crystal, case, theory, remark, preferred charge state for a Fermi level at the valence band top of amorphous HfO2 [e], stable charge state with the Fermi level at the conduction band minimum of a-HfO2 [e]
O vacancy in the vicinity of the a-Al2O3/a-HfO2 interface, 0.1 Å from interface 1 on the amorphous Al2O3 side, TASK, one site in one model; shallow levels aren't counted; the defect moves or rebonds away from this site; a lower structure may be missing, 2, -2
V_O + NH complex near the a-HfO2/a-SiO2 interface, 5.5 Å from interface 1 on the amorphous SiO2 side, HSE06, one site in one model; shallow levels aren't counted, 2, 0.00